| formula | space group | system | method | remark | result | experiment |
|---|---|---|---|---|---|---|
| Li$_2$TaNbO$_6$ | C2, monoclinic | uniaxially strained by -1% along [010] | DFT (PBEsol) | doubtful | hole mass (harmonic mean over directions) 1.473 m_e | - |
| Ba$_2$AlTaO$_6$ | P4/mmm, tetragonal | applied [100]–[001] shear of +5.4% | r2SCAN meta-GGA | doubtful | hole mass (harmonic mean over directions) 1.533 m_e | - |
| double perovskite La$_2$CrFeO$_6$ | R-3, rhombohedral | - | DFT (PBEsol) | doubtful | hole mass (harmonic mean over directions) 3.696 m_e | - |
| NbReMo$_2$Se$_8$ | Imm2, orthorhombic | - | r2SCAN meta-GGA | - | hole mass (harmonic mean over directions) 0.863 m_e | - |
| LuNbO$_4$ | Cmmm, orthorhombic | P = 1.5 GPa | DFT (PBE) | - | hole mass (harmonic mean over directions) 3.436 m_e | - |
| Mg$_2$AsF | R3m, rhombohedral | - | DFT-LDA | - | hole mass (harmonic mean over directions) 0.274 m_e | - |
| Al$_8$P$_3$As$_5$ | P2, monoclinic | - | r2SCAN meta-GGA | - | hole mass (harmonic mean over directions) 0.306 m_e | - |
| wurtzite CdSe | P6$_3$mc, hexagonal | biaxial ε$_∥$ = +1.2%, (0001) plane | PBE+D3(BJ) | - | hole mass (harmonic mean over directions) 0.198 m_e; energy relative to the unstrained cell 1.871 meV/atom; mean in-plane stress, positive in tension 0.941 GPa | unstrained CdSe (P63mc): hole mass 0.6 m_e (density-of-states) |
| rock-salt BaO | Fm-3m, cubic | P = 4 GPa | DFT-LDA | - | hole mass (harmonic mean over directions) 0.866 m_e | - |
| KAgO | I4/mmm, tetragonal | applied [110]–[001] shear of +4.5% | r2SCAN meta-GGA | doubtful | hole mass (harmonic mean over directions) 3.257 m_e | - |
| Hf3ZrO8 | P-4m2 | -1.6% biaxial strain in the (100) plane | BLYP | doubtful | hole mass (harmonic mean over directions) 1.826 m_e | - |
| anti-Ruddlesden-Popper Sr$_4$P$_2$O | - | - | PBE+D3 | - | hole mass (harmonic mean over directions) 0.589 m_e | - |
| GaAlN$_2$ | P3m1, trigonal | uniaxially strained by +2% along [1-100], zero transverse strain | DFT (PBE) | - | hole mass (harmonic mean over directions) 0.601 m_e; energy relative to the unstrained cell 4.633 meV/atom; uniaxial stress, positive in tension 6.740 GPa | - |
| ZnHfO$_3$ | R3c, rhombohedral | - | DFT (PBE) | doubtful | hole mass (harmonic mean over directions) 2.963 m_e | - |
| Sr$_2$SbNbO$_6$ | I4/m, tetragonal | - | revTPSS | - | hole mass (harmonic mean over directions) 0.280 m_e | - |
| Sr$_2$ZnMoO$_6$ | Fm-3m, cubic | biaxial ε$_∥$ = -1%, (110) plane | DFT (PBE) | doubtful | hole mass (harmonic mean over directions) 0.702 m_e | - |
| Rb2FCl | P4/mmm | - | MS2 | doubtful | hole mass (harmonic mean over directions) 4.689 m_e | - |
| Tl$_3$AsSe$_2$S | Cm, monoclinic | uniaxially strained by +1.6% along [001], zero transverse strain | DFT-LDA | doubtful: the gap is so narrow that the bands may be inverted | hole mass (harmonic mean over directions) 0.261 m_e | - |
| SiO2 | P6222 | -1.2% biaxial strain in the (0001) plane | DFT (PBE) | doubtful: the differences between the cells may be largely numerical noise or rounding | hole mass (harmonic mean over directions) 2.268 m_e | - |
| Ge$_2$HfZrO$_6$ | R3m, rhombohedral | P = 6 GPa | rev-vdW-DF2 | - | hole mass (harmonic mean over directions) 1.408 m_e | - |
| Sr$_2$MgGe$_2$O$_7$ | P-42$_1$m, tetragonal | - | r2SCAN meta-GGA | doubtful | hole mass (harmonic mean over directions) 6.330 m_e | - |
| MgLu$_2$TiO$_6$ | P4/mmm, tetragonal | - | r2SCAN meta-GGA | doubtful | hole mass (harmonic mean over directions) 1.229 m_e | - |
| Ge3N4 | P31c | - | DFT (PBEsol) | doubtful | hole mass (harmonic mean over directions) 1.364 m_e | - |
| Ba$_2$TiSnO$_6$ | Fm-3m, cubic | - | mBJ | doubtful | hole mass (harmonic mean over directions) 1.252 m_e | - |